We ran HSE06 on r2SCAN+rVV10 geometries on ZrO2 (polar orthorhombic Pca2₁) doped with Gd on 12.5% of the cation sublattice and charge-balanced by vacancies on 3.12% of O sites ((111) film at 0% biaxial strain, one quasi-random Zr28Gd4O62 cell, uniform polarization reversal through the tetragonal structure) (remark: not checked against measurements; a more distorted form of the stress-free polar phase is lower; the reversed state isn't stable) and found that its barrier for reaching the tetragonal structure is 7.1 meV per formula unit.